First-principles data

LuHI (R-3m) | r2SCAN+rVV10 | energy of formation -1.08 eV/atom
alpha-ReCsO4 (I41/amd) | r2SCAN+rVV10 | energy of formation -2.05 eV/atom; vs measured: ReCsO4 (Pnma): formation enthalpy = -1076 kJ/mol, or -1.859 eV/atom (298 K)
UBaLiN3 (Cmcm) | r2SCAN+rVV10 | energy of formation -1.35 eV/atom
OsLi4H6 (R-3c) | r2SCAN+rVV10 | energy of formation -0.47 eV/atom